First-principles data

LAK ΔSCF on r2SCAN geometries gives an O atom (neighbours Zn at 1.92 Å (which has 4 O), In at 2.16 Å (6 O), In at 2.17 Å (6 O), In at 2.24 Å (5 O)) in non-crystalline In–Ga–Zn oxide with [In]:[Ga]:[Zn] = 4:1:1 (defect-free, quenched sample 4) (remark: not checked against measurements; a learned potential made the glass) a core-level O 1s binding-energy shift (relative to its element's mean in the defect-free film) of 0.04 eV.

LAK + Boltzmann transport with a constant relaxation time gives filled β-Mn-type Mo$_{3}$Ni$_{2}$N (r2SCAN structure) (remark: the same calculation in r2SCAN missed its lab check on Hall coefficients for a constant mean free path; may not be converged) an ordinary weak-field Hall coefficient at 295 K (negative if electron-like) of 2.37 ×10⁻¹⁰ m³/C.

HISS predicts that an N dangling bond (backed by two Si) with S in place of the N near the interface of Si4O5N2 on Si(001) (3.7 Å into the amorphous Si4O5N2 from interface 2) (remark: one site in one model; not checked against measurements) has a passivation reaction energy (negative if exothermic) exchanging atoms with orthorhombic S8 and N2 molecules (Fermi level at mid-gap of Si) of -1.45 eV.

rev-vdW-DF2 gives the decomposition step of surface-bound cyclic CH$_{2}$CH$_{2}$CH$_{2}$CH$_{2}$CH to cyclic CH$_{2}$CH$_{2}$CH$_{2}$CHCH plus adsorbed H on W(110) (remark: this method missed its lab check) an activation barrier from the adsorbed reactant of 0.19 eV.